According to r2SCAN, N segregated at the Σ5 (310)[001] symmetric tilt grain boundary in bcc Mo (one solute atom per 0.78 nm²) (remark: not checked against measurements) has a solute energy at the most stable free-surface site on either side of the fracture, relative to interstitial solution in bulk Mo (negative = segregates) of -2.83 eV.
At the ωB97M-V//ωB97X-D3(BJ) level, SiH<sub>2</sub>Br⁺ formation from gaseous SiH<sub>2</sub>Br<sub>2</sub>⁺ by neutral loss of Br (remark: not checked against measurements) shows a dissociation energy (T = 0 K) of 1.29 eV.
At the r²SCAN+rVV10 on rescaled r²SCAN geometries level, fluorine trapped by the silicon vacancy in Ni<sub>3</sub>Si (space group Pm-3m) (F next to 12 Ni) (remark: not checked against measurements) shows a binding energy of interstitial fluorine to the vacancy excluding ZPE (positive for attraction) of 3.03 eV.
According to r²SCAN with semicore states, a Zn atom (bonded to 4 O at 1.94 to 2.06 Å) in amorphous multicomponent oxide with In, Ga and Zn cations in a mole ratio of 1:1:4 (defect-free, quenched sample 2) (remark: such values missed their lab check; a learned potential made the glass) has a ⁶⁷Zn quadrupolar coupling constant C_Q of 13.8 MHz.
According to HSE06 ΔSCF on r²SCAN geometries, an In atom (with a share of the trapped electrons; neighbours O at 2.10, 2.21, 2.34 and 2.41 Å; nearest metal In at 2.98 Å; 2.09 Å from the defect) at an O vacancy holding one H (charge -1; as H on metal; the missing O was bonded to 2 Ga and 1 Zn; nearest metals In at 2.0 Å, In at 2.1 Å, In at 2.4 Å, Ga at 2.8 Å and Ga at 3.5 Å) in a-InGaZnO<sub>4</sub> (remark: not checked against measurements; a learned potential made the glass; it may ionize in a larger cell; metals trap two of the electrons, and in HSE06 such forms are almost never as stable as charge +1; without the cell's charged background, about 0.2 eV higher per unit of positive charge) has an In 3d binding energy relative to the average for indium in the defect-free film of -0.94 eV.
According to r2SCAN, F-adsorbed hcp Ru(10-11) surface with one F adatom per surface cell (cut with its top layer 0.34 Å above the next, 105 Å² surface cell) has a mean length of the Ru–F bonds joining the added atoms to the substrate of 2.22 Å.
According to r²SCAN+rVV10, a C atom (bonded to H, 2 C and Ru; C-C 1.45 to 1.46 Å, C-Ru 2.09 Å) of intact adsorbed Ru(EtCp)2 on clean Rh(111) (coverage 1.01 per nm²) (remark: partly dissociated, with a bond stretched by over 18%) has an interatomic distance between bonded C and H atoms of 1.09 Å and a height z (z = 0 at the top heavy atom of the adsorbate-free surface) of 3.3 Å.
According to LDA, orthorhombic Pca2_1 ZrO<sub>2</sub>:Ca (3.12% of cation sites) with compensating vacancies on 1.56% and additional uncompensated vacancies on 1.56% of the O sites (stress-free, one quasi-random Zr31CaO62 cell) (remark: not checked against measurements) has an a-axis length of 5.209 Å, a b-axis length of 5.016 Å and a lattice constant c of 5.045 Å.
According to harmonic transition-state theory on rev-vdW-DF2, transfer of the cyclo-C(CHCH<sub>3</sub>)CHCHCHCH ligand from the Ir adatom of Ir(cyclo-C(CHCH<sub>3</sub>)CHCHCHCH)* to the Ir(211) surface (remark: this method missed its lab check on barriers; the saddle has no imaginary mode on a rigid slab) has a log₁₀ of the forward rate constant k<sub>f</sub> (s⁻¹) at 200 °C of 2.6, a log₁₀ of the forward rate constant k<sub>f</sub> (s⁻¹) at 300 °C of 4.4, a log₁₀ of the forward rate constant k<sub>f</sub> (s⁻¹) at 400 °C of 5.7 and a log10 of the site-normalized backward rate constant in s⁻¹ at unit coverages, 300 °C of 7.6.
According to CCSD(T)//ωB97X-D3(BJ), gaseous MoCl4 (name: molybdenum tetrachloride) (remark: not checked against measurements) has an ionisation energy (vertical) of 8.89 eV, an adiabatic ionization potential of 8.79 eV, an EA_vert of 1.95 eV, an EA_ad of 2.83 eV and a negative-ion vertical detachment energy of 3.41 eV.
At the ωB97X-D3(BJ) level, the transition state of the gas-phase silylation Si(CH3)3(N(CH3)2) + Si2H6 → CH3Si(CH3)2SiH3 + SiH3N(CH3)2 (singlet path) shows a Si···N separation in the nascent bond of 1.80 Å and a MBO(Si···N) for the bond being formed of 0.84.
According to PBEsol ΔSCF on r²SCAN geometries, a Ti-for-Al substitution (Ti<sub>Al</sub>) in AlN (charge +1, atom: Al with 4 N at 1.88 to 1.92 Å, 3.1 Å from the defect) (remark: such values missed their lab check, which had only other elements) has an Al 2p core-level shift (CLS) referenced to the ideal bulk crystal of 0.55 eV.
At the LAK on r²SCAN geometries level, a Ga atom (bonded to 4 O at 1.83 to 1.88 Å) in amorphous multicomponent oxide with In, Ga and Zn cations in a mole ratio of 2:1:2 (defect-free, quenched sample 2) (remark: such values missed their lab check; a learned potential made the glass) shows a ⁷¹Ga quadrupole coupling C_Q (eQV_zz/h) of 21.9 MHz.
At the r2SCAN level, an O atom (bonded to 3 In; 3.26 Å from the defect) at an O vacancy holding two H (charge +2; as one H on metal and a hydroxyl; the missing O was bonded to 4 In; nearest metals In at 2.1 Å, In at 2.5 Å, In at 2.8 Å, In at 2.9 Å and In at 3.5 Å) in amorphous In2O3 (remark: such values missed their lab check; a learned potential made the glass) shows a NQCC C_Q for ¹⁷O of 4.13 MHz and an EFG tensor asymmetry of 0.34.
According to LDA, undoped tetragonal Hf<sub>0.75</sub>Zr<sub>0.25</sub>O<sub>2</sub> (P42/nmc) with charge-uncompensated vacancies on 6.25% of O sites (stress-free, one quasi-random Hf24Zr8O60 cell) (remark: not checked against measurements) has a shortest axis of the pseudocubic unit cell of 5.008 Å, a b<sub>pc</sub> (a<sub>pc</sub> ≤ b<sub>pc</sub> ≤ c<sub>pc</sub>) of 5.009 Å and a length of the longest pseudocubic cell edge of 5.088 Å.
At the transition-state theory on optB88-vdW//r²SCAN+rVV10 level, the reaction [C5H13O2Si]* + Ru(tmm)(CO)3 → [C5H13O2Si]Ru(tmm)(CO)2* + CO (Ru(tmm)(CO)3 = tricarbonyl(trimethylenemethane)ruthenium) at a full inhibitor layer of trimethoxy(propyl)silane (bound by Si(nPr)(OMe)3 + H* → SiC5H13O2* + CH4O; 2.5 per nm²) on OH-terminated amorphous HfO<sub>2</sub> (6.7 OH nm⁻²) (1.19 nm² cell, gas at 10 Pa) (remark: not checked against measurements; one patch of a glass that a learned potential made; with estimated vibrations) shows a log₁₀ of the net reaction rate per surface site (s⁻¹) at 150 °C, side reactions ignored of -13.9, a log₁₀ of the net reaction rate per surface site (s⁻¹) at 250 °C, side reactions ignored of -11.3 and a log₁₀ of the net reaction rate per surface site (s⁻¹) at 350 °C, side reactions ignored of -9.6.
At the B3LYP-D4/C-PCM level, the second intermediate in the aqueous cleavage of the In-P bond of In(OH)2(H2O)-PH2 (a cluster model of InP) by HF (3 further explicit waters, etchant at 1 mol/L, a path on which the metal first binds the new group; at this point: with the bond whole and a new group other than water on the metal) shows a distance between the central In and the leaving P of 2.757 Å, an interatomic distance between In and F in the new bond of 2.093 Å and a ∠(new bond, bond to LG) of 93 degrees.
According to PBE0-D3(BJ), the gas-phase reaction MnCp(CO)2(PMe3) → MnCp(CO)2 + PMe3 has an initial-state Mn-P bond length for the ligand that is lost of 2.187 Å, an overall Wiberg-Mayer bond order between the leaving ligand and the rest of the complex of 0.64, a relaxed force constant of the cleaved bond, before cleavage of 196 N/m, a total Bader charge of the departing ligand in the reactant complex of 0.21 e and an electronic dissociation energy to unrelaxed fragments of 252 kJ/mol.
According to HSE06 + Boltzmann transport with a constant mean free path, SrCu2Si2 (space group I4/mmm) (r2SCAN structure) (remark: the same calculation in r2SCAN missed its lab check) has an effective carrier density derived from the magnitude of the averaged Hall coefficient at 295 K of 20.0 ×10²² cm⁻³ and a μ<sub>Hall</sub>/ℓ (T = 295 K, MFP ℓ in nm) of 0.250 cm²/Vs.
At the B3LYP-D4/C-PCM level, Si–N bond cleavage by aqueous HF<sub>2</sub>⁻ in the silicon nitride cluster model Si(NH<sub>2</sub>)<sub>2</sub>F-NHSiH<sub>3</sub> (3 further explicit waters, etchant at 1 mol/L, associative path) (remark: this method missed its lab check; probably overstates the barrier, as another protonated group would leave first; another path, with a much lower barrier, may be taken instead; ωB97M-V's Si-N barriers are far below those from measured etch rates) shows a Gibbs free energy increase at 25 °C between the two points that define the ωB97M-V barrier of 71.0 kJ/mol.
According to DD-RSH-CAM, In on Mo's site in 3R-MoS2 (space group R3m) (remark: a charge may not be stable; this method missed its lab check) has a (2-/3-) charge transition level above the VBM of 1.28 eV and a (2-/3-) charge transition level below the CBM of 0.10 eV.
According to ωB97M-V without VV10//ωB97X-D3(BJ), gaseous Ga(OAc)2 (name: bis(acetato)gallium) (remark: not checked against measurements) has an isotropic static electronic polarizability of 13.4 Å^3.
According to r²SCAN+rVV10, an inhibitor layer of butanoic acid (bound by nPrCOOH + OH* → C4H7O2* + H2O) on amorphous Al2O3 with 7.2 OH per nm² (1.11 nm² cell, 0.9 molecules per nm²) (remark: one patch of a glass that a learned potential made; the slab has a lower form) has an E<sub>HOMO</sub> − E<sub>vac</sub> of the slab of -6.07 eV and a LUMO energy of the slab relative to the vacuum level of -1.47 eV.
At the RPBE level, adsorbed Ir cluster of size n = 6 on Co(0001) (unreacted with the surface) (remark: the same calculation in r2SCAN+rVV10 missed its lab check; a larger cell may hold a lower, longer shape) shows an energy of the heaped or upright form less the flat-lying form of 1.49 eV.